First-principles data

* As substituting for Si in atomic plane 3 of the interface between amorphous Ti₀.₅₀(Si,Ge)0.50 and Si₀.₅Ge₀.₅ (site 1, coordinated by 3 Ge and 1 Si, sample 7): r2SCAN (VASP, relaxed) segregation energy from the bulk -0.565 eV, shift of the electron barrier -0.872 eV, volume added by the dopant 2.95 Å³
* P hop NH (O site) → Si⁴⁺ → O at SiO₂/Si(110) (model C, around site 30, Si-O-Si = 156° and 147°, ε = -3.0%): PET-MAD (a learned potential) formation energy relative to the atom in crystalline Si 4.37 eV, energy change in the hop 0.862 eV
* sample 9 of the Si/amorphous Ti₀.₅₀Si₀.₅₀ junction with Si replaced by Ga at site 5 of the film (neighbour shell of 7 Ti and 1 Si): r2SCAN volume added by the dopant 1.68 Å³, energy left once the dopant is taken out 0.00078 eV, volume change left once the dopant is taken out, in size 0.27 Å³
* ruthenium (0001) surface with adsorbed O from an O₂ exposure of 7 × 10⁻⁶ Torr·s at 400 K: kinetic Monte Carlo on r2SCAN (our DFT code) oxygen coverage 0.21 ML
* B migration along the Si⁰-Si²⁺-O path at the Si(110)/SiO₂ interface (model E, entry 52, Si-Si bond length 2.36 Å, Si-O-Si bond angle 146°): HSE06 formation energy relative to the atom in crystalline Si 2.90 eV, energy change in the hop -1.07 eV, migration barrier 1.21 eV
* a Σ7(123) grain boundary in Ir with S in hole 1 and S in hole 2: r2SCAN (VASP, on a learned potential's structure, coarse mesh) segregation energy per defect -1.68 eV
* Si atom jump along Si(1+)–O–Si(4+) (across 28, θ(Si–O–Si) = 150°) in Si(110)/SiO₂ interface model A at a strain of -0.1%: r2SCAN (VASP, relaxed, arrangements: 3) formation energy relative to the atom in crystalline Si 2.23 eV, energy change in the hop 1.04 eV
* O₂ on the oxygen-precovered (110) surface of tungsten (3/4 monolayer O): BEEF-vdW (VASP, free layers: 2, layers: 4) O2 dissociation barrier 0.00 eV, O2 dissociative adsorption energy -6.87 eV, work function before O2 arrives 6.12 eV